Simulation summary

Within DFT-LDA, a sheet of TaS2 (two layers, parallel, S over a deeper S) is found to have a D(E) averaged from about 0.2 eV below to about 0.2 eV above E_F of 0.494 states/eV per atom.